{"compound": "the reaction TaCl5* + SiCl3* → TaCl4* + SiCl4* on Si-terminated TaSi2(10-12)", "method": "rev-vdW-DF2", "remark": "this method missed its lab check; the surface itself rearranges; the barrier may be far too high, as the path may not begin at the reactant's lowest pose; further bonds break past the saddle", "activation energy relative to the separately adsorbed reactants [eV]": 1.59}
{"compound": "reaction CH2C(O)CHC(CH2)O* + O* → CH2C(O)CHC(CH)O* + OH* on the Rh(211) surface", "method": "r²SCAN+rVV10//rev-vdW-DF2", "remark": "the same calculation in rev-vdW-DF2 missed its lab check; the slab's lower magnetic state isn't used", "activation energy relative to the separately adsorbed reactants [eV]": 1.47}
{"compound": "reaction Ir(CH2CHCH2)2* + O* → Ir(CH2CHCH2)(CH2CCH2)* + OH* on the Ir(111) surface", "method": "RPBE//rev-vdW-DF2", "remark": "the barrier may be far too high, as the path may not begin at the reactant's lowest pose", "activation energy relative to the separately adsorbed reactants [eV]": 1.40}
{"compound": "reaction CH3C(C)O* + O* → CH2C(C)O* + OH* on the Mo(321) surface", "method": "optB88-vdW//rev-vdW-DF2", "remark": "the same calculation in rev-vdW-DF2 missed its lab check", "activation energy relative to the separately adsorbed reactants [eV]": 1.31}
{"compound": "reaction Co(iPr-amd)* + H* → Co* + HiPr-amd* on Al/Co-terminated CoAl(110)", "system": "HiPr-amd: N,N'-diisopropylacetamidine, iPr-amd: N,N'-diisopropylacetamidinate", "method": "rev-vdW-DF2", "remark": "this method missed its lab check; the program warned about an electronic state; the saddle is only one stage's, and another may be higher; DFT didn't follow the whole path", "activation energy relative to the separately adsorbed reactants [eV]": 1.54}
{"compound": "Ti(NH2)Cl4* + H* → Ti(NH2)Cl3* + HCl* step on the (100) surface of TiN with mixed N/Ti termination", "method": "RPBE//rev-vdW-DF2", "remark": "only an estimate, as no saddle converged; a reactant or product has no intact minimum", "activation energy relative to the separately adsorbed reactants [eV]": 1.50}
{"compound": "reaction CH2C(CH)CH2* + O* → CH2C(C)CH2* + OH* on the Ru(0001) surface", "method": "rev-vdW-DF2", "remark": "this method missed its lab check", "activation energy relative to the separately adsorbed reactants [eV]": 1.47}
{"compound": "reaction Co(iPr-amd)* + H* → Co* + HiPr-amd* on Co(0001)", "system": "HiPr-amd: N,N'-diisopropylacetamidine, iPr-amd: N,N'-diisopropylacetamidinate", "method": "r²SCAN+rVV10//rev-vdW-DF2", "remark": "the same calculation in rev-vdW-DF2 missed its lab check; its magnetic state may differ from rev-vdW-DF2's; the saddle is only one stage's, and another may be higher; DFT didn't follow the whole path", "activation energy relative to the separately adsorbed reactants [eV]": 1.82}
{"compound": "Al(CH3)2Cl* + TiBr4* → Al(CH3)2BrCl* + TiBr3* step on the (110) surface of Al3Ti with Al termination", "method": "r²SCAN+rVV10//rev-vdW-DF2", "remark": "the same calculation in rev-vdW-DF2 missed its lab check; an adsorbate has partly split; may include the slab's own magnetism; the program warned about an electronic state; only an estimate, as no saddle converged", "activation energy relative to the separately adsorbed reactants [eV]": 0.65}
{"compound": "*AlH(CH3)2Cl + *RhCl2 → *AlH(CH3)Cl + *Rh(CH3)Cl2 on the mixed Al/Rh-terminated RhAl(110) surface", "method": "RPBE//rev-vdW-DF2", "remark": "a bond is so stretched that an adsorbate may be little more than its pieces; the barrier may be far too high, as the path may not begin at the reactant's lowest pose", "activation energy relative to the separately adsorbed reactants [eV]": 1.29}
{"compound": "reaction TiHCpCl2* + H* → TiCpCl2* + H2* on Al-terminated γ-TiAl(110)", "method": "rev-vdW-DF2", "remark": "this method missed its lab check; only an estimate, as no saddle converged", "activation energy relative to the separately adsorbed reactants [eV]": 1.03}
{"compound": "surface reaction MoF5(ads) + SiI3(ads) → MoF4(ads) + SiFI3(ads) on Si-terminated tetragonal MoSi2(112)", "method": "optB88-vdW//rev-vdW-DF2", "remark": "the same calculation in rev-vdW-DF2 missed its lab check; only an estimate, as no saddle converged", "activation energy relative to the separately adsorbed reactants [eV]": 2.62}
{"compound": "MoCl4* + SiCl3* → MoCl3* + SiCl4* step on the (110) surface of Mo3Si with Si termination", "method": "rev-vdW-DF2", "remark": "this method missed its lab check; further bonds break past the saddle", "activation energy relative to the separately adsorbed reactants [eV]": 1.13}
{"compound": "reaction Ru(Me-amd)2* + H* → Ru(Me-amd)* + HMe-amd* on Ru/Si-terminated CsCl-type RuSi(110)", "system": "HMe-amd: N,N'-dimethylacetamidine, Me-amd: N,N'-dimethylacetamidinate", "method": "RPBE//rev-vdW-DF2", "remark": "the barrier may be far too high, as the path may not begin at the reactant's lowest pose; DFT didn't follow the whole path", "activation energy relative to the separately adsorbed reactants [eV]": 2.18}
{"compound": "the reaction ScCl3* + AlI2* → AlClI2* + ScCl2* on Al/Sc-terminated Al3Sc(111)", "method": "r²SCAN+rVV10//rev-vdW-DF2", "remark": "the same calculation in rev-vdW-DF2 missed its lab check; the barrier may be too low, as DFT didn't follow the whole path; the top lies below the separated reactants or products", "activation energy relative to the separately adsorbed reactants [eV]": 0.54}
{"compound": "*Al(C2H5)2 + *NiCl2 → *Al(C2H5)2Cl + *NiCl on the mixed Al/Ni-terminated NiAl(110) surface", "method": "rev-vdW-DF2", "remark": "this method missed its lab check; the saddle is only one stage's, and another may be higher; DFT didn't follow the whole path", "activation energy relative to the separately adsorbed reactants [eV]": 0.26}
{"compound": "the reaction Ta(CH3CH(CH2)CH3)Cl4* + H* → TaCl4* + CH3CH(CH3)CH3* on Al-terminated Al3Ta(110)", "method": "r²SCAN+rVV10//rev-vdW-DF2", "remark": "the same calculation in rev-vdW-DF2 missed its lab check; a lower minimum lies just before the saddle", "activation energy relative to the separately adsorbed reactants [eV]": 0.22}
{"compound": "the reaction SiCH3* + H* → CH4* + Si* on Si-terminated NbSi2(10-12)", "method": "r²SCAN+rVV10//rev-vdW-DF2", "remark": "the same calculation in rev-vdW-DF2 missed its lab check", "activation energy relative to the separately adsorbed reactants [eV]": 2.45}
{"compound": "CH* + O* → OH* + C* on the Cu(111) surface", "method": "r²SCAN+rVV10//rev-vdW-DF2", "remark": "the same calculation in rev-vdW-DF2 missed its lab check", "activation energy relative to the separately adsorbed reactants [eV]": 1.81}
{"compound": "the reaction WBr5* + Al* → WBr4* + AlBr* on W(110)", "method": "RPBE//rev-vdW-DF2", "remark": "the saddle has no imaginary mode on a rigid slab; close to its periodic image, so may depend on the cell's size; a lower minimum lies just before the saddle; further bonds break past the saddle; the top lies below the separated reactants or products", "activation energy relative to the separately adsorbed reactants [eV]": -0.04}
{"compound": "surface step HI* + O* → OH* + I* over Si-terminated NiSi2(111)", "method": "optB88-vdW//rev-vdW-DF2", "remark": "the same calculation in rev-vdW-DF2 missed its lab check; the path may rise further; only an estimate, as no saddle converged", "activation energy relative to the separately adsorbed reactants [eV]": 0.08}
{"compound": "the reaction CoCp(CO)2* + H* → Co(CO)2* + CpH* on Si-terminated CoSi2(111)", "method": "optB88-vdW//rev-vdW-DF2", "remark": "the same calculation in rev-vdW-DF2 missed its lab check; DFT didn't follow the whole path", "activation energy relative to the separately adsorbed reactants [eV]": 1.33}